Calculated properties

monoclinic Ba2NiH6 in C2/m; r²SCAN+rVV10; E_form -0.48 eV per atom
PtGeTe in Pca21, temperature: 600, bands: hse06, carriers: holes, doping: 19; AMSET without the carriers' screening of phonons (r²SCAN's bands fitted to HSE06's, with spin-orbit coupling); intrinsic hole–polar-phonon scattering rate at 600 K 20.8 per ps; Seebeck coefficient calculated with AMSET at 600 K and a hole concentration of 10¹⁹ cm⁻³ 322 μV/K
orthorhombic Rb2HgTe2 in Cmc2_1; r²SCAN+rVV10; crystallographic density D_x 5.18 g cm⁻³; formation energy with respect to competing phases 35 meV/atom; cohesive energy per atom 2.35 eV per atom
tetragonal BaAu2Sb2 in I4/mmm; r²SCAN; magnetic moment per atom 0.00 Bohr magnetons per atom
tetragonal Pb3TiO6 in P4bm; HSE06; calculated electronic band gap 2.19 eV
PbZrO3 in R-3; HSE06; calculated direct band gap 4.76 eV
tetragonal Cs4PdGa5 in I4mm; r²SCAN; E_form -0.17 eV per atom
rhombohedral Li2MgIrSi in R3m; PBEsol; electron-phonon resistivity at 300 K 10.9 μΩ·cm